Computed values

α-cristobalite SiO2(101) with 4.9 single silanols per nm², reaction O-H* + SiMe3(NHSiMe3) → O-SiMe3* + SiMe3(NH2) (first ligand exchange), 1.63 nm² cell / r2SCAN+rVV10 / H-N distance at the transition state (a bond that the reaction forms) 1.03 Å / Si-O distance at the transition state (a bond that the reaction forms) 2.21 Å / O-H distance at the transition state (a bond that the reaction breaks) 1.97 Å / Si-N distance at the transition state (a bond that the reaction breaks) 1.90 Å / lower bound on the transition state's imaginary frequency 107 cm-1
β-Si3N4(0001) substrate with reactive-site densities of 6.0 NH2/nm² and 6.0 NH/nm², reaction N-H* + SiMe3(NHSiMe3) → N-SiMe3* + SiMe3(NH2) (first ligand exchange), 1.50 nm² cell / r2SCAN+rVV10 / H-N distance at the transition state (a bond that the reaction forms) 1.10 Å / Si-N distance at the transition state (a bond that the reaction forms) 2.29 Å / N-H distance at the transition state (a bond that the reaction breaks) 1.65 Å / Si-N distance at the transition state (a bond that the reaction breaks) 1.91 Å / lower bound on the transition state's imaginary frequency 257 cm-1
bare TiN(100), reaction Ru(EtCp)(dmpd) → C14H19Ru* + H* (by C-H scission, with the H going to the surface's N; Ru(EtCp)(dmpd) = (2,4-dimethylpentadienyl)(ethylcyclopentadienyl)ruthenium), 1.16 nm² cell / r2SCAN+rVV10 / H-N distance at the transition state (a bond that the reaction forms) 1.29 Å / C-H distance at the transition state (a bond that the reaction breaks) 1.45 Å / lower bound on the transition state's imaginary frequency 1256 cm-1
amorphous HfO2 with an areal OH density of 6.7 groups/nm², reaction O-H* + Hf(NMe2)4 → O-Hf(NMe2)3* + HNMe2 (first ligand exchange), 1.19 nm² cell / r2SCAN+rVV10 (remark: one patch of a glass that a learned potential made) / H-N distance at the transition state (a bond that the reaction forms) 1.39 Å / Hf-O distance at the transition state (a bond that the reaction forms) 3.36 Å / O-H distance at the transition state (a bond that the reaction breaks) 1.15 Å / Hf-N distance at the transition state (a bond that the reaction breaks) 2.16 Å / lower bound on the transition state's imaginary frequency 433 cm-1